Relaxed structures from a DFT study of these cases:
- an N vacancy with added H near the interface of SiO2 on the polar faces of Al0.25Ga0.75N
- an N vacancy near the interface of SiO2 on the polar faces of Al0.25Ga0.75N

They can include metastable forms and reference structures, such as a clean host or a free molecule. Learned potentials proposed many of the starting structures, and made any amorphous part.

A periodic cell (Al20Ga59H7N74O73Si33, charge +3, net moment 1 μB), relaxed in r2SCAN:
266
Lattice="11.4786 0 0 -0.4415 11.4701 0 0.8757 -0.6175 24.9292" pbc="T T T"
N 2.27 8.809 0.437
N 8.462 7.157 0.497
N 4.583 11.037 0.577
N 9.368 4.131 0.689
N 6.21 4.867 0.747
N 3.263 5.689 0.718
N 0.127 6.419 0.697
N 5.393 7.9 0.68
N 1.001 3.367 0.847
N 10.724 9.534 0.834
N 7.742 10.289 0.834
N 1.847 0.389 0.858
N 10.338 1.11 0.937
N 7.187 1.875 0.868
N 4.099 2.67 0.959
Ga 7.996 5.381 1.236
Ga 1.888 7.003 1.24
Ga 10.26 7.684 1.21
Ga 4.061 9.268 1.183
Ga 6.753 0.054 1.323
Ga 3.708 0.821 1.289
Ga 11.121 4.671 1.318
Ga 7.182 8.484 1.29
Al 1.021 10.037 1.252
Al 0.56 1.629 1.445
Ga 8.974 2.365 1.39
Ga 2.751 3.95 1.413
Al 4.986 6.144 1.363
Al 9.448 10.826 1.405
Ga 5.876 3.143 1.489
N 7.993 5.416 3.243
N 10.235 7.688 3.205
N 4.067 9.194 3.215
N 1.061 9.953 3.192
N 6.731 0.058 3.297
N 3.685 0.826 3.288
N 0.588 1.617 3.325
N 11.133 4.655 3.283
N 4.966 6.184 3.282
N 1.935 6.976 3.255
N 7.118 8.453 3.251
N 9.402 10.763 3.296
N 8.927 2.375 3.351
N 5.865 3.173 3.418
N 2.769 3.964 3.365
Ga 1.909 0.295 3.845
Ga 0.125 6.449 3.838
Al 5.382 7.955 3.836
Al 2.342 8.725 3.849
Ga 10.739 9.469 3.823
Ga 10.278 1.093 3.89
Ga 7.163 1.842 3.947
Ga 4.08 2.624 3.927
Ga 0.995 3.41 3.93
Ga 9.351 4.18 3.896
Al 6.279 4.941 3.904
Al 3.222 5.712 3.892
Ga 8.472 7.189 3.858
Ga 7.617 10.24 3.875
Ga 4.53 10.985 3.883
N 1.892 0.304 5.822
N 6.279 4.927 5.826
N 3.187 5.706 5.828
N 0.139 6.412 5.84
N 8.469 7.205 5.831
N 5.367 7.987 5.771
N 2.357 8.695 5.802
N 10.719 9.475 5.796
N 10.264 1.081 5.851
N 7.137 1.805 5.913
N 4.069 2.614 5.904
N 0.961 3.415 5.893
N 9.397 4.181 5.866
N 7.568 10.272 5.86
N 4.546 10.97 5.888
Al 6.715 0.048 6.439
Ga 3.653 0.806 6.437
Ga 0.562 1.588 6.415
Ga 8.93 2.372 6.417
Al 11.133 4.664 6.423
Al 1.874 6.94 6.383
Ga 10.25 7.694 6.4
Al 4.09 9.211 6.407
Ga 1.004 9.985 6.396
Ga 9.372 10.747 6.388
Ga 5.847 3.148 6.482
Ga 2.745 3.912 6.459
Ga 8.038 5.426 6.485
Ga 4.969 6.209 6.462
Ga 7.131 8.467 6.451
N 11.126 4.629 8.335
N 1.877 6.91 8.313
N 6.696 0.059 8.378
N 0.585 1.545 8.385
N 8.916 2.357 8.364
N 10.211 7.706 8.365
N 7.081 8.439 8.449
N 4.122 9.185 8.362
N 1 10.037 8.39
N 9.358 10.737 8.357
N 3.625 0.833 8.452
N 5.809 3.176 8.499
N 2.782 3.854 8.488
N 7.986 5.403 8.463
N 5.013 6.205 8.493
Ga 10.246 1.071 8.9
Ga 0.061 6.427 8.913
Ga 2.32 8.709 8.863
Ga 10.686 9.473 8.949
Ga 7.588 10.232 8.944
Ga 4.5 10.987 8.911
Al 1.883 0.321 8.961
Ga 7.166 1.849 8.979
Al 4.092 2.581 8.993
Ga 0.946 3.346 8.969
Ga 9.358 4.135 9.003
Ga 3.234 5.677 8.974
Al 6.281 4.925 9.112
Ga 8.459 7.195 9.07
Al 5.377 7.959 9.116
N 10.229 1.093 10.826
N 11.57 6.457 10.845
N 2.297 8.652 10.824
N 1.861 0.312 10.883
N 4.067 2.567 10.943
N 9.388 4.063 10.941
N 7.612 10.238 10.916
N 7.201 1.821 10.968
N 0.946 3.267 11.004
N 8.467 7.207 11.035
N 10.694 9.5 10.961
N 6.286 4.912 11.099
N 3.161 5.69 11.075
N 5.294 8.026 11.105
O 4.478 10.912 11.056
Al 1.799 6.922 11.216
Ga 2.709 3.862 11.263
Ga 1.01 9.977 11.28
Ga 9.385 10.8 11.392
Al 0.473 1.48 11.496
Al 8.979 2.328 11.52
Ga 5.84 3.084 11.495
Ga 11.141 4.663 11.536
Ga 6.795 0.046 11.596
Ga 7.143 8.472 11.64
Ga 3.519 0.855 11.74
Ga 8.143 5.385 11.694
Ga 10.256 7.694 11.719
Al 3.894 9.198 11.691
Ga 4.962 6.194 11.844
O 11.605 0.994 13.122
O 9.105 2.057 13.249
O 11.437 5.173 13.247
H 10.442 7.886 13.229
O 2.955 9.358 13.182
H 3.565 0.747 13.257
O 5.854 2.186 13.314
O 8.757 5.354 13.391
O 7.234 8.991 13.44
H 6.823 2.125 13.455
O 5 6.133 13.661
O 9.008 11.046 13.723
Si 10.234 1.123 13.957
Si 7.494 10.445 13.992
Si 10.146 5.298 14.217
O 3.775 3.093 14.783
Si 3.164 9.351 14.814
Si 5.307 2.636 14.89
O 4.187 10.599 14.967
O 6.45 3.743 15.066
Si 4.335 6.442 15.116
O 10.214 4.004 15.176
O 2.972 5.506 15.209
O 10.224 6.583 15.225
O 3.888 7.982 15.179
O 6.764 10.972 15.292
O 10.67 1.508 15.453
O 1.243 3.351 15.628
Si 2.73 3.987 15.733
O 1.869 9.5 15.768
O 5.526 1.392 15.864
Si 5.703 -0.215 15.951
Si 11.16 2.997 15.987
O 7.965 5.612 16.079
Si 7.337 4.138 16.364
O 5.291 6.297 16.43
Si 9.123 6.734 16.397
O 8.712 8.32 16.511
O 10.947 9.739 16.688
O 8.345 2.959 16.799
O 3.245 3.913 17.239
Si 1.001 9.414 17.161
Si 9.51 9.446 17.401
O 5.079 10.653 17.402
O 10.813 3.073 17.568
O 6.254 4.198 17.562
O 8.575 10.757 17.657
Si 5.778 5.713 17.893
O 9.66 6.316 17.86
O 1.073 7.961 17.916
Si 9.28 2.957 18.15
O 1.535 10.559 18.196
O 7.094 6.342 18.646
Si 3.23 4.643 18.695
O 1.911 5.566 18.827
O 4.501 5.647 18.858
O 9.894 8.918 18.879
Si 5.478 -0.41 18.994
Si 8.557 0.068 19.046
O 9.096 1.586 18.956
Si 8.621 5.83 19.021
O 4.529 0.895 19.125
O 8.812 4.211 19.071
Si 1.459 7.071 19.247
O 6.98 0.064 19.279
Si 1.754 -0.373 19.731
O 3.387 3.413 19.699
O 4.554 9.733 19.8
O 2.712 7.814 19.942
O 2.133 1.179 19.953
Si 3.607 1.862 20.069
O 11.253 10.873 20.125
Si 10.037 9.83 20.222
O 11.717 6.849 20.315
O 8.727 10.758 20.327
O 9.06 6.494 20.408
Si 3.342 9.1 20.697
O 2.214 10.257 20.772
Si 10.356 7.125 21.146
O 10.228 8.724 21.362
O 4.348 1.941 21.496
O 5.747 -0.252 22.07
O 3.656 8.64 22.229
Si 5.227 1.171 22.593
O 10.219 6.47 22.66
O 5.334 4.157 23.233
O 1.551 7.287 23.221
O 6.141 8.618 23.161
O 11.489 4.206 23.295
O 2.733 4.681 23.335
O 6.437 1.917 23.383
O 10.136 1.882 23.398
O 8.774 4.112 23.382
O 7.404 6.236 23.385
O 1.514 0.859 23.495
O 4.671 6.582 23.531
O 8.73 8.306 23.533
Si 2.692 8.358 23.523
Ga 5.988 10.359 23.495
O 8.173 -0.581 23.564
O 10.312 10.329 23.642
O 4.098 0.662 23.725
Ga 7.01 3.702 23.713
Ga 1.163 5.548 23.657
Si 8.965 6.722 23.676
O 2.002 9.844 23.655
Si 10.188 3.431 23.793
Si 4.185 5.051 23.833
Si 6.143 7.208 23.821
Ga 11.249 0.576 23.871
Si 2.693 -0.07 24.018
Si 8.832 9.83 23.985
H 1.906 2.738 24.75
H 11.542 9.007 24.741
H 8.023 1.237 24.77
H 5.069 2.1 24.874

A periodic cell (Al20Ga59H7N74O73Si33, charge +2), relaxed in r2SCAN:
266
Lattice="11.4786 0 0 -0.4415 11.4701 0 0.8757 -0.6175 24.9292" pbc="T T T"
N 2.294 8.8 0.448
N 8.482 7.136 0.495
N 4.611 11.023 0.589
N 9.394 4.118 0.685
N 3.287 5.676 0.718
N 0.152 6.408 0.695
N 5.41 7.889 0.685
N 6.232 4.851 0.752
N 10.743 9.519 0.845
N 1.87 0.377 0.87
N 10.364 1.098 0.938
N 7.213 1.862 0.876
N 1.026 3.354 0.852
N 7.766 10.284 0.85
N 4.123 2.653 0.961
Ga 8.021 5.365 1.247
Ga 10.281 7.668 1.22
Ga 4.085 9.257 1.205
Ga 6.778 0.043 1.346
Ga 3.732 0.805 1.304
Ga 11.145 4.661 1.325
Ga 1.912 6.99 1.251
Ga 7.206 8.473 1.298
Al 1.041 10.025 1.266
Ga 9.001 2.354 1.399
Ga 2.778 3.934 1.42
Al 5.01 6.131 1.37
Al 9.473 10.815 1.42
Al 0.584 1.616 1.457
Ga 5.899 3.128 1.499
N 8.022 5.401 3.247
N 10.262 7.672 3.208
N 4.096 9.18 3.227
N 1.089 9.938 3.199
N 6.759 0.042 3.311
N 3.714 0.808 3.298
N 0.615 1.598 3.33
N 11.158 4.643 3.282
N 4.995 6.17 3.281
N 1.961 6.962 3.252
N 7.147 8.438 3.255
N 9.431 10.75 3.303
N 8.959 2.361 3.351
N 5.894 3.158 3.422
N 2.8 3.947 3.366
Ga 10.765 9.453 3.836
Ga 1.936 0.279 3.862
Ga 10.306 1.077 3.911
Ga 4.111 2.606 3.942
Ga 1.02 3.393 3.932
Ga 9.38 4.164 3.912
Al 6.308 4.928 3.914
Al 3.251 5.7 3.897
Ga 0.152 6.434 3.855
Ga 8.501 7.175 3.875
Al 5.414 7.939 3.851
Al 2.369 8.707 3.86
Ga 7.65 10.224 3.895
Ga 4.56 10.97 3.905
Ga 7.198 1.828 3.957
N 1.924 0.285 5.835
N 6.311 4.916 5.825
N 3.221 5.697 5.815
N 0.17 6.396 5.846
N 8.504 7.194 5.841
N 5.403 7.969 5.776
N 2.389 8.674 5.801
N 10.751 9.457 5.795
N 10.294 1.062 5.86
N 7.177 1.788 5.908
N 4.106 2.592 5.914
N 0.986 3.396 5.877
N 9.427 4.16 5.873
N 7.608 10.255 5.868
N 4.582 10.952 5.911
Ga 0.589 1.578 6.432
Ga 8.962 2.35 6.448
Ga 2.767 3.905 6.447
Al 11.167 4.644 6.436
Al 1.909 6.918 6.403
Ga 10.285 7.685 6.428
Al 4.12 9.182 6.418
Ga 1.034 9.957 6.407
Ga 9.415 10.726 6.424
Al 6.764 0.036 6.454
Ga 3.681 0.786 6.453
Ga 5.897 3.133 6.486
Ga 8.071 5.414 6.498
Ga 4.997 6.191 6.484
Ga 7.163 8.455 6.479
N 11.166 4.602 8.332
N 1.914 6.884 8.322
N 6.753 0.05 8.377
N 0.617 1.528 8.386
N 8.945 2.33 8.388
N 2.804 3.848 8.409
N 10.254 7.704 8.387
N 4.152 9.15 8.361
N 1.037 9.998 8.379
N 9.418 10.712 8.377
N 3.654 0.806 8.513
N 5.87 3.164 8.476
N 8.027 5.394 8.464
N 5.044 6.185 8.501
N 7.111 8.433 8.464
Al 1.867 0.268 8.945
Ga 10.283 1.05 8.941
Al 4.125 2.631 8.924
Ga 0.091 6.399 8.919
Ga 2.346 8.68 8.893
Ga 4.579 10.938 8.874
Ga 7.199 1.825 9.049
Ga 1.01 3.332 9.012
Ga 9.399 4.116 9.009
Ga 3.263 5.623 9.019
Ga 10.747 9.461 9.03
Ga 7.644 10.228 9.002
Al 6.322 4.911 9.115
Ga 8.497 7.189 9.085
Al 5.41 7.939 9.138
N 4.124 2.605 10.811
N 11.6 6.424 10.847
N 2.331 8.597 10.841
N 1.878 0.262 10.896
N 10.279 1.074 10.856
N 9.419 4.062 10.934
N 7.68 10.256 10.921
N 7.246 1.817 11.046
N 0.986 3.241 10.979
N 3.19 5.634 11.04
N 8.508 7.206 11.034
N 10.802 9.5 11.042
O 4.434 10.88 11.005
Ga 3.639 0.835 11.082
N 6.318 4.902 11.09
N 5.312 8.036 11.14
Al 1.843 6.861 11.171
Al 0.516 1.476 11.527
Ga 5.878 3.071 11.513
Ga 11.185 4.623 11.527
Ga 1.13 9.938 11.546
Ga 9.45 10.775 11.476
Al 9.038 2.338 11.551
Ga 2.718 3.821 11.623
Ga 8.172 5.383 11.678
Ga 10.303 7.676 11.729
Ga 7.195 8.496 11.659
Al 3.888 9.221 11.667
Ga 4.965 6.167 11.817
Ga 7.024 0.092 11.916
O 11.711 0.899 13.149
H 4.175 2.632 13.128
H 2.884 3.544 13.14
O 2.679 9.729 13.068
O 9.3 2.105 13.249
O 5.107 2.312 13.236
H 10.517 7.826 13.239
O 11.453 5.12 13.252
O 8.772 5.34 13.379
O 7.382 8.94 13.44
O 4.984 5.984 13.64
O 9.052 11.041 13.71
Si 7.448 10.471 13.904
Si 10.315 1.074 13.959
Si 10.157 5.276 14.201
O 3.572 7.893 14.636
Si 3.047 9.408 14.683
Si 5.328 2.568 14.908
O 6.561 3.597 14.855
O 4.282 10.435 14.853
Si 4.216 6.441 14.992
O 10.183 4.014 15.205
O 10.228 6.578 15.2
O 3.831 2.99 15.261
O 2.945 5.434 15.254
O 6.842 10.707 15.374
O 10.692 1.488 15.471
O 5.708 1.24 15.687
O 1.203 3.32 15.651
O 1.923 9.562 15.823
Si 5.781 -0.363 15.876
Si 2.673 3.959 15.88
Si 11.121 2.989 16.001
O 7.887 5.697 15.954
Si 7.29 4.2 16.183
Si 9.093 6.764 16.328
O 5.129 6.587 16.352
O 8.743 8.357 16.492
O 10.985 9.77 16.674
O 8.256 3.074 16.8
O 6.049 4.33 17.228
Si 1.019 9.448 17.197
O 4.945 10.641 17.346
O 2.948 3.974 17.436
Si 9.534 9.49 17.366
O 10.735 3.1 17.577
O 8.619 10.815 17.614
Si 5.668 5.829 17.726
O 9.58 6.299 17.799
O 1.096 7.98 17.923
Si 9.195 3.03 18.135
O 1.521 10.576 18.267
O 7.008 6.358 18.515
Si 3.182 4.722 18.83
O 4.456 5.73 18.774
Si 5.425 -0.381 18.922
O 8.991 1.651 18.92
O 9.919 8.993 18.86
Si 8.528 0.112 18.975
Si 8.523 5.87 18.96
O 4.523 0.959 19.098
O 8.711 4.257 19.088
O 1.884 5.635 19.096
O 6.948 0.041 19.157
Si 1.41 7.162 19.324
Si 1.747 -0.299 19.784
O 3.482 3.499 19.823
O 4.515 9.795 19.79
O 2.128 1.266 19.933
O 2.626 7.951 20.02
Si 3.623 1.913 20.082
Si 10.002 9.9 20.214
O 11.257 10.909 20.206
O 8.942 6.581 20.334
O 11.606 6.985 20.308
O 8.705 10.844 20.275
Si 3.331 9.207 20.747
O 2.246 10.406 20.855
Si 10.226 7.194 21.112
O 10.069 8.787 21.362
O 4.356 1.897 21.514
O 5.796 -0.27 22.075
O 3.676 8.704 22.26
Si 5.249 1.138 22.602
O 10.145 6.477 22.595
O 5.358 4.162 23.225
O 1.596 7.269 23.21
O 6.155 8.605 23.161
O 11.481 4.241 23.282
O 2.753 4.653 23.34
O 6.443 1.905 23.397
O 10.184 1.881 23.384
O 8.784 4.091 23.383
O 7.399 6.219 23.393
O 1.542 0.848 23.501
O 4.669 6.58 23.533
Si 2.715 8.355 23.543
Ga 6.013 10.343 23.514
O 8.723 8.295 23.578
O 7.757 10.88 23.573
O 4.126 0.61 23.731
Ga 7.023 3.689 23.724
Ga 1.194 5.539 23.661
Si 8.956 6.709 23.682
O 1.981 9.821 23.69
O 10.335 10.316 23.653
Si 10.207 3.429 23.791
Si 4.202 5.039 23.837
Si 6.146 7.199 23.83
Ga 11.275 0.564 23.88
Si 2.709 -0.092 24.031
Si 8.854 9.823 24.005
H 8.046 1.218 24.779
H 1.933 2.72 24.755
H 11.565 8.998 24.752
H 5.1 2.078 24.877

A periodic cell (Al20Ga59H7N74O73Si33), relaxed in r2SCAN:
266
Lattice="11.4786 0 0 -0.4415 11.4701 0 0.8757 -0.6175 24.9292" pbc="T T T"
N 2.272 8.816 0.424
N 8.466 7.157 0.493
N 4.591 11.032 0.567
N 9.37 4.132 0.663
N 6.214 4.866 0.726
N 3.268 5.691 0.695
N 0.13 6.421 0.675
N 5.397 7.9 0.666
N 1.844 0.387 0.844
N 7.191 1.876 0.849
N 1.003 3.367 0.828
N 10.725 9.536 0.822
N 7.749 10.295 0.821
N 10.342 1.112 0.916
N 4.1 2.67 0.937
Ga 8 5.379 1.242
Ga 1.891 7.003 1.24
Ga 10.264 7.685 1.217
Ga 4.065 9.267 1.195
Ga 6.758 0.058 1.332
Ga 3.71 0.82 1.289
Ga 11.123 4.673 1.314
Ga 7.185 8.488 1.296
Al 1.021 10.038 1.262
Al 0.562 1.631 1.443
Ga 8.976 2.368 1.387
Ga 2.754 3.949 1.406
Al 4.99 6.143 1.359
Al 9.453 10.829 1.408
Ga 5.877 3.142 1.482
N 7.993 5.415 3.227
N 1.937 6.978 3.23
N 10.237 7.688 3.192
N 7.118 8.453 3.239
N 4.069 9.192 3.198
N 1.065 9.953 3.179
N 6.732 0.06 3.28
N 3.688 0.824 3.264
N 0.59 1.616 3.306
N 8.929 2.378 3.329
N 2.771 3.966 3.339
N 11.131 4.659 3.26
N 4.969 6.183 3.261
N 9.404 10.766 3.282
N 5.868 3.174 3.393
Al 5.383 7.952 3.847
Ga 10.74 9.471 3.833
Ga 1.913 0.298 3.859
Ga 10.28 1.098 3.9
Ga 4.083 2.622 3.933
Ga 0.996 3.411 3.928
Ga 9.353 4.179 3.907
Al 6.278 4.938 3.912
Al 3.224 5.712 3.893
Ga 0.127 6.448 3.85
Ga 8.473 7.188 3.868
Al 2.343 8.725 3.856
Ga 7.618 10.244 3.888
Ga 4.531 10.988 3.895
Ga 7.165 1.845 3.953
N 1.895 0.306 5.807
N 10.262 1.087 5.832
N 6.275 4.924 5.81
N 3.187 5.711 5.797
N 0.142 6.413 5.824
N 8.47 7.203 5.817
N 5.365 7.983 5.758
N 2.358 8.695 5.782
N 10.72 9.475 5.78
N 7.567 10.273 5.841
N 7.136 1.804 5.89
N 4.07 2.61 5.873
N 0.955 3.419 5.859
N 9.396 4.18 5.854
N 4.548 10.967 5.862
Ga 0.561 1.597 6.428
Ga 8.922 2.368 6.442
Al 11.136 4.662 6.437
Al 1.883 6.938 6.4
Ga 10.251 7.696 6.415
Al 4.093 9.213 6.425
Ga 1.007 9.987 6.411
Ga 9.373 10.752 6.399
Al 6.713 0.05 6.457
Ga 3.661 0.806 6.471
Ga 5.842 3.142 6.511
Ga 2.744 3.914 6.464
Ga 8.029 5.423 6.501
Ga 4.962 6.201 6.49
Ga 7.128 8.467 6.466
N 11.126 4.632 8.323
N 1.883 6.911 8.304
N 4.126 9.181 8.343
N 9.361 10.744 8.329
N 6.696 0.061 8.351
N 3.635 0.829 8.435
N 0.582 1.558 8.361
N 8.905 2.355 8.364
N 2.774 3.86 8.407
N 10.21 7.709 8.357
N 7.081 8.436 8.427
N 0.999 10.037 8.376
N 5.807 3.168 8.478
N 7.977 5.399 8.454
N 5.008 6.189 8.481
Ga 10.246 1.074 8.923
Ga 0.068 6.428 8.92
Ga 2.329 8.71 8.877
Al 1.888 0.339 8.959
Ga 7.149 1.833 9.04
Al 4.061 2.605 9.037
Ga 0.981 3.36 9.016
Ga 9.359 4.133 9.014
Ga 3.226 5.636 9.042
Ga 10.672 9.485 8.966
Ga 7.586 10.245 8.971
Ga 4.52 10.984 9.002
Al 6.27 4.906 9.138
Ga 8.453 7.193 9.08
Al 5.376 7.948 9.12
N 1.803 0.329 10.837
N 10.203 1.099 10.828
N 11.577 6.467 10.841
N 2.293 8.683 10.837
N 4.029 2.638 10.88
N 9.374 4.079 10.935
N 7.628 10.241 10.871
O 4.589 10.785 10.946
N 7.183 1.81 10.998
N 0.938 3.281 10.96
N 3.151 5.703 11.031
N 8.472 7.196 11.025
N 10.676 9.505 10.954
N 6.281 4.895 11.114
N 5.311 7.987 11.08
Al 1.816 6.933 11.207
Ga 0.988 10.011 11.235
Al 0.454 1.511 11.468
Al 8.949 2.342 11.534
Ga 5.78 3.043 11.524
Ga 11.155 4.646 11.511
Ga 9.357 10.808 11.456
Ga 7.155 8.495 11.63
Ga 2.704 3.847 11.671
Ga 8.124 5.381 11.699
Ga 10.254 7.698 11.702
Al 3.942 9.203 11.664
Ga 6.814 0.032 11.78
Ga 4.93 6.177 11.818
Ga 3.414 0.879 11.919
O 11.659 0.956 13.097
H 4.725 1.516 13.108
O 9.253 2.177 13.239
H 2.678 3.855 13.198
O 11.412 5.169 13.232
H 10.46 7.88 13.21
O 3.096 9.249 13.22
O 5.519 2.191 13.316
O 8.736 5.364 13.411
O 7.327 8.984 13.406
O 8.986 11.098 13.603
O 4.946 6.181 13.662
Si 7.344 10.549 13.785
Si 10.269 1.119 13.901
Si 10.138 5.294 14.203
Si 3.229 9.332 14.84
Si 5.399 2.595 14.919
O 6.568 3.694 14.993
O 4.195 10.613 15.04
O 3.877 3.031 15.125
Si 4.349 6.442 15.14
O 10.234 4.037 15.221
O 10.236 6.588 15.218
O 3.015 5.488 15.333
O 3.902 7.975 15.338
O 6.829 10.821 15.295
O 10.701 1.502 15.417
O 1.265 3.34 15.635
Si 2.751 3.963 15.829
O 1.887 9.498 15.763
Si 5.822 -0.257 15.939
O 5.724 1.355 15.881
Si 11.185 2.982 15.958
O 8.001 5.592 16.113
Si 7.385 4.101 16.322
O 5.364 6.275 16.421
Si 9.156 6.722 16.399
O 8.733 8.297 16.564
O 10.967 9.74 16.707
O 8.386 2.941 16.819
Si 1.031 9.419 17.148
O 3.097 3.901 17.387
Si 9.525 9.444 17.407
O 5.166 10.652 17.422
O 6.272 4.151 17.511
O 10.86 3.038 17.558
O 8.594 10.754 17.689
Si 5.82 5.668 17.865
O 9.708 6.3 17.866
O 1.105 7.975 17.936
Si 9.337 2.945 18.144
O 1.557 10.56 18.204
O 7.128 6.279 18.656
Si 3.244 4.67 18.782
O 4.549 5.638 18.851
O 9.926 8.932 18.896
Si 5.523 -0.374 18.982
O 9.154 1.587 18.98
O 1.951 5.613 18.979
Si 8.666 5.804 19.014
Si 8.586 0.083 19.061
O 4.56 0.928 19.118
O 8.881 4.191 19.09
O 7.013 0.115 19.324
Si 1.486 7.128 19.291
Si 1.782 -0.342 19.723
O 3.446 3.461 19.815
O 4.594 9.782 19.819
O 2.15 1.22 19.91
O 2.73 7.896 19.974
Si 3.632 1.883 20.069
Si 10.062 9.847 20.232
O 11.292 10.878 20.153
O 11.735 6.915 20.35
O 8.757 10.777 20.349
O 9.086 6.488 20.405
Si 3.381 9.172 20.72
O 2.267 10.342 20.79
Si 10.357 7.147 21.154
O 10.213 8.743 21.381
O 4.35 1.9 21.51
O 5.772 -0.272 22.081
O 3.679 8.69 22.252
Si 5.24 1.144 22.599
O 10.226 6.483 22.666
O 6.166 8.609 23.139
O 5.341 4.159 23.212
O 1.579 7.284 23.194
O 8.774 4.093 23.347
O 11.489 4.217 23.268
O 2.741 4.685 23.313
O 6.441 1.912 23.378
O 10.162 1.887 23.362
O 7.418 6.236 23.378
O 8.181 -0.581 23.548
O 1.525 0.861 23.473
O 4.683 6.581 23.509
O 8.737 8.313 23.531
Si 2.697 8.371 23.527
Ga 5.997 10.342 23.515
Ga 1.17 5.551 23.649
O 1.973 9.842 23.642
O 10.318 10.337 23.62
O 4.107 0.632 23.723
Ga 7.013 3.699 23.711
Si 8.973 6.732 23.682
Si 10.193 3.433 23.774
Si 4.192 5.052 23.82
Si 6.154 7.206 23.815
Ga 11.26 0.58 23.866
Si 2.691 -0.077 24.012
Si 8.842 9.838 23.981
H 1.907 2.736 24.731
H 11.548 9.01 24.73
H 8.025 1.232 24.752
H 5.072 2.1 24.853
